DFT results

When the gas-phase protolysis WOCl4 + PH3 → WO(PH2)Cl3 + HCl is calculated with ωB97X-D3(BJ), the reaction entropy at 298 K and 1 bar is 1.4 J/(mol K) and the zero-point contribution to the reaction enthalpy is -0.3 kJ/mol.
We ran LC-ωPBE-D3(BJ)/SMD//B3LYP-D4 on F⁻-mediated splitting of TaO(OH)$_{2}$-OTaO(OH)$_{2}$ (Ta$_{2}$O$_{5}$ model cluster) at its Ta–O bond under aqueous conditions (3 further explicit waters, etchant at 1 mol/L, a path on which the metal first binds the new group) (remark: this method missed its lab check; the change with temperature is unreliable; the metal has fewer neighbors than in many solids, so may react far more easily than its film; the metal may hold too few waters; ωB97M-V's barriers on metals are below measured ones; forms with a further bridge, which can be much lower, were left out) and found that its log10 of the Eyring rate per bond in s⁻¹ (80 °C, 1 mol/L of etchant) is 3.3.
When the etch step (*O)SiF3 + H2O(g) → *OH + SiF3(OH)(g) (H2O breaking the last Si-O back bond; once the site has reacted with 2 HF) on amorphous SiO$_{2}$ with 1.4 × 10¹⁴ free OH groups/cm² (at the Si that starts bonded to F at 1.56, F at 1.57, F at 1.58 and O at 1.59 Å, whose 1.59 Å bond breaks, 1.45 nm² cell) is calculated with HSE06-D3(BJ)//r2SCAN+rVV10 (remark: r2SCAN+rVV10 missed its lab check on barriers; a higher saddle may lie on the way; one patch of a glass that a learned potential made; one site of one small amorphous model; the surface is metastable, as it has a lower form), the activation barrier (from the adsorbed state) is 1.05 eV, the transition-state energy (relative to the separated reactants) is 0.53 eV and the reverse barrier (from the adsorbed products) is 0.99 eV.
We ran r2SCAN+rVV10 on the removal of one surface atom as Mo(g) on Mo(211) + 2.1 Br/nm² (adsorbed on the bare surface) (0.97 nm² cell) (remark: not checked against measurements; an upper bound; its electronic state is in doubt; r2SCAN+rVV10's magnetism here may be an artefact) and found that its removal energy (at the easiest site found, with any ligands taken from the surface) is 7.15 eV.
When a Ga atom (with a share of the trapped electrons; neighbours O at 1.85 and 1.86 Å; nearest metal In at 2.76 Å; 2.73 Å from the defect) at an O vacancy (charge 0; the missing O was bonded to 1 In and 2 Zn; nearest metals Zn at 1.9 Å, Zn at 2.0 Å, Ga at 2.7 Å, In at 2.7 Å and Zn at 3.5 Å) in amorphous In-Ga-Zn oxide (In:Ga:Zn = 1:1:2) is calculated with LAK ΔSCF on r2SCAN geometries (remark: not checked against measurements; a learned potential made the glass), the core-level Ga 2p binding-energy shift (relative to its element's mean in the defect-free film) is 0.12 eV.
When the O atom (of those within 4 Å) whose 1s level changes most at interstitial H (charge -1) in amorphous indium gallium oxide with an atomic In:Ga ratio of 3:1 is calculated with r2SCAN ΔSCF (remark: not checked against measurements; a learned potential made the glass; some sites may ionize in a larger cell; some sites aren't minima in HSE06; some sites include a lasting rearrangement of the glass; most sites probably have a lower form), the scatter (1σ) of the core-level O 1s binding-energy shift (over 34 sites) is 0.39 eV.
We ran HISS on Si_C near the nitrided SiO$_{2}$/4H-SiC(11$\bar{2}$0) interface (5.3 Å into the 4H-SiC from interface 2, at a site bonded to 4 Si) (remark: one site in one model; the same calculation in HSE06 missed its lab check) and found that its effective correlation energy U (charge +1) is 0.49 eV.
We ran RPBE//rev-vdW-DF2 on the breakup of surface-bound CC(O)O into adsorbed CO$_{2}$ and a C adatom on the (10$\bar{1}$5) face of ruthenium already carrying 14.8 oxygen atoms per square nanometer (1.35 nm² cell) (remark: not checked against measurements; the layer rearranges into a higher form than its reference, and a lower one may exist; the surface itself rearranges; the search may have missed a lower arrangement of the layer) and found that its reaction energy (each species adsorbed separately) is -1.65 eV.
When Hf on In's site next to a vacancy of Ga in InGaZnO4 (P2/m) (with its cations ordered, on the In site with 6 O neighbours at a mean 2.19 Å, net spin 1 μB at charge +1 and 2 μB at charge 0, in a metastable form at charge +1) is calculated with r²SCAN (remark: may be a broken-symmetry spin state; one charge is never the lowest (negative U); one charge would lose its carrier to a band; such values missed their lab check), the effective phonon energy (charge +1, along the +1/0 configuration coordinate) is 18 meV, the relaxation energy (charge 0, from the geometry of charge +1) is 0.34 eV, the Huang Rhys factor (charge 0, from the geometry of charge +1) is 6.7, the effective phonon energy (charge 0, along the +1/0 configuration coordinate) is 25 meV and the emission width at 0 K (electron capture at charge +1) is 0.34 eV.
When the etch step CCl4(g) → CCl3 (near the surface, with no covalent bond to it) + Cl (on 1 In) (CCl4 breaking its C-Cl bond) on InP(110) at zero adsorbate coverage (1.47 nm² cell) is calculated with r2SCAN+rVV10 (remark: not checked against measurements), the adsorption energy before reaction (negative if bound) is -0.49 eV and the reaction energy (from the separated reactants to the product) is -0.07 eV.
We ran RPBE on r2SCAN geometries on an additional rhenium atom in the amorphous Ti$_{37}$Al$_{27}$C$_{36}$ matrix (relaxed from the largest voids, mean over sites) (remark: not checked against measurements; a learned potential made the glass; an estimate, as the glass settled further at some sites) and found that its solution energy (against bulk Re) is 0.18 eV.
When the reaction In-O + NH3 → In-NH2 + H-O of one molecule with one In-O bond in vitreous In$_{2}$O$_{3}$ (at one 2.15 Å bond picked for a low product, with the attacked In bonded to 6 O, and the leaving O to 4 In at angles of 95°, 103° and 124° to the bond) is calculated with r2SCAN+rVV10 (remark: a learned potential made the glass), the theoretical gap of the cell at Γ (before the molecule comes) is 1.18 eV, the theoretical gap of the cell at Γ (with the molecule beside it, before it reacts) is 0.99 eV and the theoretical gap of the cell at Γ (in the product) is 1.22 eV.
We ran r2SCAN+rVV10 on the reaction Hf-O + NH3 → Hf-NH2 + H-O of one molecule with one Hf-O bond in amorphous HfAl2O5 (at one 1.96 Å bond picked for a low product, with the attacked Hf bonded to 6 O, and the leaving O to 2 Hf at an angle of 139° to the bond) (remark: this method missed its lab check on reaction energies; a learned potential made the glass; other bonds change too; the search is unsure in glasses with a metal) and found that its free energy of reaction (each gas at 1 bar, 25 °C) is 0.07 eV, its free energy of reaction (each gas at 1 bar, 400 °C) is 0.74 eV and its free energy of reaction (each gas at 1 bar, 900 °C) is 1.60 eV.
When La-doped polar orthorhombic HfO$_{2}$ (Pca2₁) with La on 6.25% of cation sites and charge-compensating vacancies on 1.56% of O sites ((111) film at +3% biaxial strain, one quasi-random Hf30La2O63 cell, lowest unconstrained path found for polarization reversal in 32 formula units) is calculated with LDA (remark: not checked against measurements; its saddle is one of uniform reversal), the switching barrier is 33.1 meV per formula unit.
When the encounter complex for gas-phase conversion of TaH(CH$_{3}$)$_{3}$Cl and AlH$_{3}$ into TaH$_{2}$(CH$_{3}$)$_{3}$ and AlH$_{2}$Cl by ligand exchange (singlet) is calculated with ωB97M-V//ωB97X-D3(BJ) (remark: not checked against measurements), the enthalpy at 298 K relative to the separated reactants is -125.5 kJ/mol.
We ran HSE on Au on Si's site next to interstitial Cr in diamond cubic Si (Fd-3m) (charge -1, spin 2, about Cs symmetry, nucleus: Si with 4 Si at 2.32 to 2.42 Å and 1 Cr at 2.51 Å, 2.51 Å from the atom with the most spin) (remark: sensitive to the k-mesh; the isotropic part lacks core polarization) and found that its isotropic ²⁹Si hyperfine coupling a is 11.1 MHz and its axial ²⁹Si hyperfine coupling b (A∥ = a + 2b) is 0.99 MHz.